DFT results

## bare α-Al2O3(1-102) slab, ordered monolayer of the alcohol C10H5F17O (R-OH → RO* + H*, R = 1H,1H,2H,2H-perfluorodecyl, H* on a surface anion), areal density 2.74 nm⁻², 2-molecule supercell
rev-vdW-DF2 results
number of gauche defects in the tails: 1 per cell
avg. no. of bonds to substrate: 1.5 per molecule
avg. bond length, adsorbate O to substrate Al: 1.82 Å
adsorbate–surface F–Al bond length: 2.13 Å